DFT results

| compound | space group | system | method | remark | result |
|---|---|---|---|---|---|
| gas-phase oxidative addition Ru(C2H5)Cp(CO) + NH3 → RuH(C2H5)(NH2)Cp(CO) | - | - | PW6B95-D3(BJ)//ωB97X-D3(BJ) | the same calculation in ωB97M-V missed its lab check on transition metals' reaction enthalpies | ΔH_rxn at 298 K 83.6 kJ mol⁻¹ |
| TiN(111), with a full layer of O in the places of the next N, and H on one O in three | - | inhibitor layer of butylphosphonic acid (bound by BuPO3H2 → BuPO3H2*), 1.62 nm² cell | rev-vdW-DF2//r2SCAN+rVV10 | r2SCAN+rVV10 missed its lab check on layers' densities and losses | incremental reaction energy per molecule from 3.7 to 4.3 molecules per nm² -1.88 eV; incremental reaction energy per molecule from 4.3 to 4.9 molecules per nm² -1.13 eV; incremental reaction energy per molecule from 4.9 to 5.5 molecules per nm² 0.21 eV |
| a-InGaZnO (In:Ga:Zn = 2:1:1) | - | O atom (bonded to 3 In and 1 Zn; 3.36 Å from the defect) at an O vacancy (charge +2; the missing O was bonded to 3 In and 1 Zn; nearest metals In at 2.2 Å, In at 2.6 Å, Zn at 2.7 Å, In at 2.7 Å and In at 3.3 Å) | HSE06 on r2SCAN geometries | such values missed their lab check; a learned potential made the glass; includes a lasting rearrangement of the glass | C_Q(¹⁷O) 2.91 MHz |
| c-boron nitride | - | V_B, charge -1, spin 1, about Cs symmetry, nucleus: N with 4 B at 1.56 to 1.58 Å, 2.44 Å from the atom with the most spin, mean of 2 alike | r2SCAN on HSE06 geometries | - | quadrupolar coupling constant CQ for nitrogen-14 0.13 MHz; Voronoi spin population of the atom 0.040 electrons |
| free pair of neutral chlorine and titanium atoms | - | lowest-energy state found, μ > 0 for Ti(δ+) polarity | scalar-relativistic r2SCAN | - | dipole moment function μ(R) at R = 1.8 Å 1.64 D; dipole moment function μ(R) at R = 2 Å 2.52 D |
| sinoite (disilicon dinitride oxide) | - | V_N–O_N complex, charge +1, spin 1/2, about C1 symmetry, nucleus: Si with 1 O at 1.63 Å and 1 N at 1.74 Å, 2.56 Å from the atom with the most spin | HSE06 | this charge is never the stable one; the isotropic part lacks core polarization | ²⁹Si principal hyperfine coupling constant (smallest in magnitude) -5.24 MHz; middle principal silicon-29 HFC value by magnitude 74.3 MHz; largest-magnitude principal value of the ²⁹Si hyperfine tensor 79.3 MHz |
| CdHg2 | I4/mmm, No. 139 | r2SCAN-optimized geometry | r2SCAN + spin-orbit coupling | the lattice has imaginary phonons at 295 K in one or more functionals | ρλ along the a axis at constant λ 13.3 ×10⁻¹⁶ Ω m²; (ρ₀λ)_c, constant mean free path 10.4 ×10⁻¹⁶ Ω m²; resistivity-mean free path product ρλ in the constant-λ approximation (from the orientationally averaged conductivity) 12.1 ×10⁻¹⁶ Ω m² |
| amorphous Ga-Zn oxide (Ga:Zn = 1:1) | - | Ga atom (neighbours O at 1.83, 1.84, 1.86 and 1.91 Å; nearest metal Zn at 3.05 Å; 2.6 Å from the defect) at interstitial H (charge 0; as H on metal; nearest metals Zn at 1.8 Å, Ga at 2.6 Å, Ga at 2.7 Å, Ga at 2.8 Å and Ga at 2.9 Å) | LAK on r2SCAN geometries | a learned potential made the glass; this form is never the stable one in HSE06 | s-like net spin within the atom's PAW radius -0.002 electrons; p-orbital spin population in the atom's PAW sphere -0.003 electrons; l = 2 spin population in the atom's PAW augmentation sphere -0.001 electrons |
| polar orthorhombic (Pca21) HfO2 with Si on 6.25% of the cation sites | - | (111) thin film, in-plane biaxial strain +1%, one Hf30Si2O64 quasirandom supercell, homogeneous ferroelectric switching with the path passing through the tetragonal polymorph | PBEsol | not checked against measurements; the tetragonal structure is distorted | polarization switching barrier 22.8 meV per formula unit; energy of the switched state relative to the initial state, with the dopant sites unchanged 8.8 meV per formula unit; half the switched polarization along c 36.9 μC/cm² |
| gaseous Ru(tBu-dad) | - | name: (1,4-di-tert-butyl-1,4-diazabutadiene)ruthenium | ωB97M-V//ωB97X-D3(BJ) | not checked against measurements; a ground state's spin is unsure | IP_ad 5.18 eV; EA (vertical) 0.37 eV; adiabatic electron affinity 0.54 eV |
| gaseous SbS2 | - | name: antimony disulfide | binary-encounter-Bethe (BEB) theory on Hartree-Fock orbitals with an ωB97M-V threshold | not checked against measurements; its ionization threshold is unsure | peak electron-impact TICS 11.7 Å²; electron kinetic energy at the ionisation cross-section peak (E_peak) 56 eV |
| GaN(0001) with 3/4 ML OH and 1/4 ML H2O on the top-layer Ga atoms | - | reaction SiMe3(NMe2) → SiC5H15N(H)* (in which the surface's O-H bond parts, with what it took from the surface in brackets; SiMe3(NMe2) = (dimethylamino)trimethylsilane), supercell area 1.05 nm², p_gas = 10 Pa | transition-state theory on HSE06-D3(BJ)//r2SCAN+rVV10 | r2SCAN+rVV10 missed its lab check on sticking probabilities; no saddle was found; the polar slab has an unscreened field; the slab has a lower form | log10 of the forward rate per site in s⁻¹ at 250 °C, ignoring the reverse reaction 4.3 |
| hydroxylated α-Al2O3(0001) termination with 15.3 μ-OH/nm² | - | O atom (in C2H6AlO3; bonded to C and O; accepting an H bond from O) of the adsorbed product of the step O-AlMe2* + O3 → O-AlMe(CH2-OOOH)* (earlier: AlMe3 monomer binds at O-H and loses Me as CH4), 0.73 nm⁻² coverage | HSE06 ΔSCF on r2SCAN+rVV10 geometries | not checked against measurements; the product may have lower forms; less sure, as electrons probably drifted into a level that the hole pulls down | O 1s XPS chemical shift referenced to the O-bonded O atom of gas-phase O3 -4.11 eV |
| gas-phase DEA pathway of TiCl3(OCH2CF3) with TiCl3⁻ as the ionic fragment and OCH2CF3 as the neutral fragment | - | - | PBE0-D3(BJ)//ωB97X-D3(BJ) | not checked against measurements | 0 K thermochemical threshold energy 1.80 eV |
| NH3 on unpassivated C54-TiSi2(001) | - | molecular adsorption, coverage 0.64 nm⁻² | r2SCAN+rVV10 | not checked against measurements; the thin slab distorts; the surface is metastable, as it has a lower form | Ead (negative values indicate attraction to the surface) -1.36 eV |
| Cl in the core of the Σ13 (431)[-111] STGB in FCC Cu | - | dopant on Cu site, 1.02 dopant atoms/nm² | r2SCAN + Landauer transport | this method missed its lab check on pure metals' clean boundaries; may not be converged | solute-induced increase in specific grain boundary resistance 0.146 fΩ m²; RA 0.288 fΩ m²; mean electron reflection probability 25.0 %; G/A (Landauer) 0.8682 ×10¹⁵ S/m² |
| monoclinic ZrO2 | P21/c | F on O's site next to a vacancy of O, charge 0, spin 1/2, on the O site with 4 Zr at a mean 2.21 Å and the O site with 3 Zr at a mean 2.09 Å, about C1 symmetry, nucleus: Zr with 6 O at 2.06 to 2.26 Å, 3.34 Å from the atom with the most spin | r2SCAN on HSE06 geometries | not checked against measurements | ⁹¹Zr quadrupole coupling constant CQ -34.6 MHz |
| Si dangling bond with three Si back-bonds in the near-interface region of Si(001) covered by SiO2 | - | 0.7 Å into the Si from interface 2, total charge 0, reaction: Si-H → bare Si + H on a nearby anion | HSE06 | one path at one site in one model; this method missed its lab check | energy barrier from the initial state to the transition state 2.39 eV; Ea,rev 0.06 eV; ΔE_rxn 2.32 eV |
| hexagonal 4H-YScO3 | - | at zero stress | LDA | not checked against measurements; the 4H hexagonal cell is probably only metastable; the 4H hexagonal cell's phonons weren't tested | energy above the perovskite phase 501.4 meV per formula unit |
| a 6-atom Zn cluster on Si(111), with one H on each top Si atom | - | - | r2SCAN+rVV10 | this method missed its lab check; reactions weren't searched for, so a lower one may exist | energy of the configuration with broken surface bonds relative to the lowest-energy intact one -1.01 eV |
| two H atoms trapped in an O vacancy in low-density amorphous InGaZnO4 (ρ = 5.24 g/cm³) | - | - | DD-PBE0 | a learned potential made the glass; not checked against measurements | standard deviation of the ε(+2/0) transition level across defect sites 0.10 eV; σ[ε(+2/0)] over sites, any downhill hops included for each charge state 0.28 eV |
| the gas-phase dissociative ionization e⁻ + SnH3(NEt2) → SnH2(NEt2)⁺ + H + 2 e⁻ | - | - | PBE0-D3(BJ)//ωB97X-D3(BJ) | not checked against measurements | 0 K thermochemical threshold energy 9.35 eV |
| gas-phase reaction Zr(MeCp)(OEt)3 → Zr(MeCp)(OEt)2 + OEt | - | - | a collision-limit estimate on PBE0-D3(BJ) | not checked against measurements | common logarithm of an upper bound on the high-pressure-limit rate constant in s⁻¹ at 200 °C -26.4; common logarithm of an upper bound on the high-pressure-limit rate constant in s⁻¹ at 300 °C -18.2; common logarithm of an upper bound on the high-pressure-limit rate constant in s⁻¹ at 400 °C -12.4 |
| gas-phase ion-pair formation e⁻ + Se2 → Se⁺ + Se⁻ + e⁻ | - | parent molecule: diselenium | r2SCAN-D4//ωB97X-D3(BJ) | not checked against measurements | 0 K thermochemical threshold energy 11.39 eV |